First-principles data

Compound & Space group & Case & experiment & Theory & Result \\
\hline
AlGaBP3 & Pm & - & - & SevenNet-0+D3(BJ) (machine-learned potential) & enthalpy of formation -0.30 eV atom⁻¹ \\
hexagonal Na₃Sb (10-10) surface & P6₃/mmc & d_slab = 9.2 Å & Na3Sb (hexagonal, P63/mmc): band gap = 1.1 eV (n-type photocathode) & revPBE & theoretical band gap 0.00 eV \\
monoclinic ordered Ge₀.₂₅Si₀.₇₅ (001) surface & C2/m & hydrogen-terminated film, 13.4 Å thick & - & HSE06@PBE & theoretical band gap 1.64 eV \\
Co2GeSi & P21 & - & - & GGA-PBEsol & lattice parameter a 4.485 Å; lattice parameter b 4.486 Å; c 4.496 Å; ρ_calc 8.026 g/cm³; average nearest-neighbor distance 2.327 Å; conventional unit cell angle β 90.54 ° \\